Calculated properties

| crystal | space group | theory | result |
|---|---|---|---|
| NbTe3 | P21/m | r²SCAN+rVV10 | formation energy from the elements -0.43 eV/atom |
| Pd8AuAl2 | C2/m | r2SCAN | ρλ along the worst axis 15.6 ×10⁻¹⁶ Ω m² |
| Y6P3Se2S | No. 12 | r2SCAN | formation energy from the elements -2.08 eV/atom |
| Y3Pt3InSn2 | No. 38 | r2SCAN | DOS at EF with SOC 0.35 per eV per atom |